{"compound": "CaLa2Ni6Pt3", "space_group": "#166", "method": "DFT (r2SCAN)", "resistivity times mean free path along worst axis [×10⁻¹⁶ Ω m²]": 27.4, "spin polarisation of current [%]": -7}
{"compound": "ScIr2Zn", "space_group": "#123", "method": "DFT (r2SCAN)", "resistivity times mean free path along worst axis [×10⁻¹⁶ Ω m²]": 13.6}
{"compound": "Fe3Ti(PO4)6", "space_group": "#146", "method": "r2SCAN+U", "resistivity times mean free path along worst axis [×10⁻¹⁶ Ω m²]": 501, "spin polarisation of current [%]": -100}
{"compound": "TiW2Ru5B2", "space_group": "#127", "method": "DFT (r2SCAN)", "resistivity times mean free path along worst axis [×10⁻¹⁶ Ω m²]": 70.6}
{"compound": "Y5Sc4", "space_group": "#139", "method": "DFT (r2SCAN)", "resistivity times mean free path along worst axis [×10⁻¹⁶ Ω m²]": 31.8, "spin polarisation of current [%]": 3}
{"compound": "FeNi14As", "space_group": "P4/mmm", "method": "DFT (r2SCAN)", "resistivity times mean free path along worst axis [×10⁻¹⁶ Ω m²]": 10.6, "spin polarisation of current [%]": 53}
{"compound": "Pd2SnGe", "space_group": "#11", "method": "DFT (r2SCAN)", "resistivity times mean free path along worst axis [×10⁻¹⁶ Ω m²]": 19.3}
{"compound": "Ti2(PO4)3", "space_group": "R-3c", "method": "DFT (r2SCAN)", "resistivity times mean free path along worst axis [×10⁻¹⁶ Ω m²]": 84.1, "spin polarisation of current [%]": -99}